Calculated properties

tetragonal Nb3ON2 in P4/mmm | TPSS (remark: doubtful: it includes the strain energy of another functional's geometry) | mixing energy relative to NbO and NbN in the Pm-3m structure -81.59 meV atom⁻¹